DFT results

Q: What does r2SCAN give for Cs2TaBr4I2 (I4/mmm)?
A: The length of lattice vector a is 7.932 Å, the c-axis length is 11.06 Å, the D_calc is 4.870 g/cc, the mean nearest-neighbor separation is 2.926 Å and the average distance d_avg from Cs to the 12 nearest atoms is 3.952 Å.

Task: estimate the r2SCAN+rVV10+SOC result for Ta(Y) in hcp yttrium (1-in-36 replacement).
Answer: ΔE_sub 1.7 eV

Q: What does MS1 give for Pt(Rh)[0] in Rh2Pt (I4/mmm) (27-atom supercell)?
A: The density of electronic states g(E) within roughly 0.4 eV on either side of the Fermi level is 1.386 states/eV per atom.

Q: What does r2SCAN give for a neutral Hg vacancy in BeHgGeSe4 (I-4) (35-atom cell)?
A: The total spin moment m_s of the cell is 1.999 μB and the highest spin moment of any atom is 0.207 μB.

Q: What does PBEsol give for Al(Pd) (4-fold site) in palladium silicide (Pd2Si) (P31m) (1-in-18 replacement) (remark: doubtful)?
A: The ΔE_sub is 1.2 eV.

Task: estimate the r2SCAN+rVV10 result for Ba2Pb (001) (Pnma) (15.9-Å-thick slab).
Answer: theoretical E_gap 0.0 eV

Q: What does HSE06 give for V(Sc)[0] (site 1 of 2) in ScAgTe2 (P2/m) (32-atom supercell)?
A: The theoretical largest energy gap near the Fermi level is 0.909 eV and the theoretical energy gap between occupied and unoccupied states is 0.000 eV.

Task: estimate the r2SCAN result for V(P)[0] (5-fold site) in Sc3Rh7P4 (C2/m) (28-atom supercell).
Answer: average outward movement of the atoms coordinating the defect site 0.019 Å and maximum change in position of a host atom 0.119 Å

Task: estimate the BLYP result for La5NS4 (100) (R-3m) (13.6-Å-thick slab).
Answer: work function 2.4 eV

Task: estimate the optB88-vdW result for Sr3Al2Ge4 (110) (C2/m) (11.8-Å-thick slab) (remark: doubtful: the differences between the cells may be largely numerical noise or rounding).
Answer: work function 3.3 eV

Task: estimate the PBEsol result for the (100) surface of Ca3Mg2In2 (Immm) (9.3 Å film).
Answer: work function 2.9 eV

Q: What does PBEsol give for Cd(Cu) in SrAu4CuGa2 (R-3m) (1-in-4 replacement)?
A: The density of electronic states g(E) within roughly 0.4 eV on either side of the Fermi level is 0.345 states/eV per atom.